Computed values

Formula  Symmetry  System  Theory  Position of the first maximum in the first derivative of the full-core-hole As K-edge XAS spectrum [eV]  Energy of the first absorption maximum at the arsenic K edge in the full-core-hole (FCH) approximation [eV]  Absorption cross-section at the first As K-edge peak with a full core hole [Mb]  Position of the arsenic K-edge absorption maximum in the full core-hole (FCH) approximation [eV]
BaLa27As26  Pm-3m, No. 221  element: As, hole: whole  r2SCAN, with a whole hole  11887.3  11888.7  0.0268  11888.7